Computed values

1. Al3Sc (space group Pm-3m), H trapped at a vacancy of Sc: PBEsol on rescaled r2SCAN geometries (remark: not checked against measurements) base-10 logarithm of the number of vacancies per host atom needed to bind half of the hydrogen atoms at 100 °C -3.4, base-10 logarithm of the number of vacancies per host atom needed to bind half of the hydrogen atoms at 400 °C -2.2, base-10 logarithm of the number of vacancies per host atom needed to bind half of the hydrogen atoms at 800 °C -1.7
2. free-standing Hf$_{0.5}$Zr$_{0.5}$O$_2$ slab (parent phase: polar orthorhombic Pca21, orientation: (101), cation layers: 8), polar axis along c, alternating Hf and Zr planes, 5 H$_2$O adsorbed per 37 Å² surface cell on each side: PBEsol on r2SCAN+rVV10 geometries (remark: not checked against measurements; some molecules are loosely bound and turn easily; sensitive to the arrangement of H) E$_{vac}$ at the face with positive polarisation charge referenced to E$_{vac}$ at the face with negative polarisation charge -3.54 eV
3. gaseous HOCl⁺, doublet, cation of: hypochlorous acid: ωB97X-D3(BJ) O–H interatomic distance 0.991 Å, O–Cl interatomic distance 1.561 Å, θ(Cl–O–H) 110 deg
4. hcp Ru$_{0.833}$Rh$_{0.167}$ random solid solution with the (0001) plane displaced by (1/2)(1/3)[1$\bar{1}$00], no segregation: PBEsol on r2SCAN geometries (remark: not checked against measurements) generalized stacking fault energy (GSFE) 917 mJ/m²
5. TiAlN$_2$ (space group #141), interstitial Ru (Ru$_{i}$) diffusion, alloy with ordered site occupancies: optB86b-vdW on r2SCAN geometries (remark: not checked against measurements) migration energy along [100] 1.53 eV, E$_m$ (3D) 1.62 eV, solution energy at the highest saddle point, relative to bulk Ru 10.50 eV
6. AlN (space group #186), ordered alloy formed by replacing 1 out of every 8 Al atoms with Cd, wurtzite-type, uncharged Al$_7$CdN$_8$ cell in space group P3m1, under pure shear stress along [$\bar{1}$2$\bar{1}$0] on (10$\bar{1}$0), remaining stresses relaxed: DFT-r2SCAN length of the most stretched Al–N bond at 0% shear strain 1.917 Å, length of the most stretched Al–N bond at 1.4% shear strain 1.921 Å, length of the most stretched Al–N bond at 3.5% shear strain 1.928 Å, length of the most stretched Al–N bond at 7% shear strain 1.939 Å, length of the most stretched Al–N bond at 10.5% shear strain 1.951 Å, length of the most stretched Al–N bond at 14% shear strain 1.962 Å
7. α-quartz SiO$_2$(0001) (9.7 geminal silanols per nm²) with adsorbed SiI$_4$, molecularly adsorbed at 0.70 per nm²: r2SCAN+rVV10 nearest nonbonded approach of adsorbate I to surface O 3.54 Å, largest I-Si bond length change, adsorbed minus free molecule 0.009 Å
8. a shorted capacitor of polar (Pca21) Hf0.5Zr0.5O2 (001) between Si-ended WSi2(001) electrodes, 8 cation planes thick, ordered alloy, tetragonal WSi2 strained to fit the film, abrupt single-domain model, polarization counted from cubic fluorite, polarized from bottom to top, with one O moved from the film's outermost layer into the electrode at the bottom interface, one per 53 Å², neutral cell, planes counted from the interface that the polarization points away from: r2SCAN+rVV10 (remark: not checked against measurements) average cation Bader charge in cation layer 7 2.66 e, average cation Bader charge in cation layer 8 2.40 e
9. CH$_3$NCH$_2$(ads) → CH$_3$NCH(ads) + H(ads) on Al-terminated θ-phase CuAl$_2$(001): rev-vdW-DF2 (remark: this method missed its lab check) transition-state energy relative to the adsorbed reactant 1.25 eV, transition-state energy referenced to the vapour-phase reactant -1.14 eV
10. amorphous Hf$_2$Si$_2$O$_5$N$_2$ network, reaction Hf-N + H2O → Hf-OH + H-N of one molecule with one Hf-N bond, at one 2.08 Å bond picked as typical, with the attacked Hf bonded to 5 O and 2 N, and the leaving N to 1 Si and 2 Hf at angles of 106° and 122° to the bond, at the transition state: r2SCAN+rVV10 (remark: a learned potential made the glass; other bonds change too; the attacked bond doesn't fully break) Bader atomic charge Q of the attacked hafnium centre 2.54 e, leaving N Bader charge -1.92 e, net Bader charge on the reacting molecule's O -1.31 e, Bader charge on the transferred H atom 0.54 e
11. H-terminated 4H-SiC(0001) (one H per surface Si atom), etch step (*C)3SiH + NF2(g) → (*C)3Si• + NHF2(g) (NF2• taking H), cell area 0.98 nm²: rev-vdW-DF2//r2SCAN+rVV10 (remark: not checked against measurements; on the hexagonally stacked one of this polytype's two terraces) reactant adsorption energy (negative if bound) -0.10 eV, reaction energy from separated reactants to separated products 0.59 eV, E(adsorbed products) − E(separated reactants) 0.35 eV, E$_{des}$ of the gaseous product 0.24 eV
12. Ta (space group #229), C atoms dispersed at random in the lattice interstices, N$_{defects}$/N$_{sites}$ = 12.0/100: DFT-PBEsol root mean square deviation (RMSD) of atomic positions from the lattice sites 0.24 Å, largest principal strain against the perfect crystal at equal volume (in any cell, uncertain by up to 2 points) 2.5 %, average number of Ta neighbors per interstitial atom 6
13. otherwise hydrogen-covered silicon (111) surface, reaction SiH3CH3(g) → SiH3* + CH3* (dissociative adsorption) at two neighbouring top atoms (bare Si and bare Si), 1.15 nm² supercell: r2SCAN+rVV10 (remark: this method missed its lab check on barriers) activation barrier from the adsorbed state 0.95 eV, apparent barrier referenced to separated reactants 0.66 eV, reverse reaction barrier 3.20 eV, overall activation energy, largest rise from any state to a later one 0.95 eV
14. rearranged form of bare β-Si3N4(0001), recoil ejection of N from the surface, kick 25° from the outward normal at a random open azimuth to the N atom, which has 2 N-Si bonds to the surface and is outermost, 1.50 nm² cell at 0 K, one trajectory after a recoil of 9.981 eV: r2SCAN molecular dynamics potential energy gain after 5.5 fs 1.53 eV, potential energy gain after 10.93 fs 4.23 eV, potential energy gain after 19.22 fs 6.05 eV, potential energy gain after 32.82 fs 7.21 eV, potential energy gain after 53.47 fs 7.99 eV
15. amorphous HfO$_2$ with 6.7 OH/nm², reaction O-H* + Ru(EtCp)2 → O-Ru(EtCp)* + EtCpH (Ru(EtCp)2 = bis(ethylcyclopentadienyl)ruthenium) at a full inhibitor layer of aniline (bound by aniline + OH* → C6H6N* + H2O; 4.2 per nm²), less one molecule per cell,, A = 1.19 nm², P = 10 Pa: transition-state theory on ωB97M-V//r2SCAN+rVV10 (remark: not checked against measurements; no saddle was found; one patch of a glass that a learned potential made; the products lie above the transition state; with estimated vibrations) log10 of the reactive sticking coefficient at 250 °C -15.5
16. isolated neutral In–Cs atom pair, lowest state found, impact parameter b = 0, vs. E$_{cm}$: scalar-relativistic Hartree-Fock (remark: not checked against measurements) distance of closest approach at 1000 eV 0.743 Å, distance of closest approach at 3000 eV 0.533 Å
17. amorphous form of InGaZnO$_4$, H atom (neighbours Ga at 1.57 Å (which has 4 O); nearest O at 2.39 and 2.56 Å) at interstitial H (charge -1; as H on metal; nearest metals Ga at 1.6 Å, In at 2.5 Å, In at 2.8 Å, In at 3.1 Å and Ga at 3.2 Å): LAK on r2SCAN geometries (remark: such values missed their lab check, which had only other elements; a learned potential made the glass; usually not the lowest form at this charge) quadrupolar coupling C_Q(²H) 0.074 MHz, asymmetry η$_Q$ of the quadrupole coupling tensor 0.01
18. the aqueous conversion of [In(C5H7O2)(OH)(H2O)3]⁺ (octahedral, singlet, ligand bound by 2 carbonyl O) to [In(C5H7O2)(OH)(H2O)4]⁺ (pentagonal bipyramidal, singlet, ligand bound by 2 carbonyl O), balanced by liquid water; ligand, in any protonation state: acetylacetonate: ωB97M-V/SMD//B3LYP-D4 with no outer waters (remark: not checked against measurements) standard-state Gibbs free energy change (25 °C) 16.4 kJ/mol
19. lone tantalum atom on a free-standing one-layer 1H-MoSe$_2$ membrane with one vacant Se column (two Se atoms missing), at the energy maximum along the penetration reaction coordinate: r2SCAN+rVV10 out-of-plane distance from the centre plane of the sheet 0.01 Å, Bader charge of Ta 1.28 e, Hirshfeld moment on Ta 0.18 Bohr magnetons, total spin magnetic moment 1 Bohr magnetons, shortest Ta-Se distance 2.43 Å, shortest Ta-Mo distance 2.52 Å
20. P_Si substitutional defect at the coincidence-site interface of B20-type CoSi(001) and Ti-terminated TiN(111), substitution at the most compressed Si site, coverage one solute per 1.15 nm², 6 and 15 surface cells matched, relative rotation 0°, TiN strained 1.5% and -2.4%: DFT-r2SCAN (remark: not checked against measurements; an idealized interface, with no sites tried inside the TiN; the host has moments that may be an artifact; the interface was relaxed in a higher electronic state) E$_{seg}$ vs. substitutional solute in bulk CoSi (E$_{seg}$ < 0: segregation favored) -0.19 eV
21. HfO$_2$:Y,Sc (P21/c monoclinic), Y on 3.12% and Sc on 3.12% of cation sites, compensating vacancies on 1.56% of O sites, unstressed, disorder represented by a single Hf$_{30}$YScO$_{63}$ quasirandom cell: DFT (LDA) (remark: not checked against measurements) ε$_∞$ (mean) 4.93
22. α-AlF3(11-20), reaction AlH2* + F* → Al vacancy + AlH2F(g) at a top Al atom (originally bonded to 5 F), 1.39 nm² cell: RPBE//r2SCAN+rVV10 (remark: not checked against measurements) etch product desorption energy 1.95 eV
23. substitutional S at the Si site 4.2 Å below the Si-terminated (011) surface of MnP-type RhSi, indices refer to a cell with b < a < c: BEEF-vdW on rescaled rev-vdW-DF2 geometries (remark: the same calculation in rev-vdW-DF2 missed its lab check on pure metals; run without spin, though it may be magnetic) S_Si defect formation energy with chemical potentials from gas-phase H$_2$S minus H$_2$ for S and the elemental solid for Si 1.32 eV
24. the gas-phase reaction MoF6 + SiH4 → MoHF5 + SiH3F: CCSD(T)//PBE0-D3(BJ) (remark: not checked against measurements) heat of reaction at 298 K (ΔH, negative if exothermic) -13.1 kJ/mol